Computed values

| compound | symmetry | method | volume [Å³ per atom] |
|---|---|---|---|
| V7O8 | #121 | r2SCAN | 10 |